With PET-OMAD-S (machine-learned potential), we obtain for YPt2Al3 (P6/mmm, No. 191) an isotropic shear modulus μ (Hill approximation) of 68.42 GPa, a Hill-averaged Young's modulus of 174.0 GPa, a single-crystal elastic constant C11 of 193.9 GPa, a single-crystal elastic constant C12 of 68.08 GPa, a single-crystal elastic constant C13 of 89.52 GPa and a single-crystal elastic constant C33 of 287.3 GPa.